First-principles data

* Sn_Zn with added H near the a-Al2O3/a-InGaZn4O7 interface, 2.3 Å into the amorphous InGaZn4O7 from interface 1: hybrid DFT (HSE06) (remark: one site in one model; this method missed its lab check) isotropic Sn-119 hyperfine coupling of the atom with the most spin (charge state +2) -13278.0 MHz
* Sn on In's site with added H near the interface of amorphous Al2O3 on amorphous In3GaZn2O8, 0.0 Å into the amorphous Al2O3 from interface 1: hybrid DFT (HSE06) (remark: one site in one model; this method missed its lab check) isotropic Sn-119 hyperfine coupling of the atom with the most spin (charge state +1) -15811.1 MHz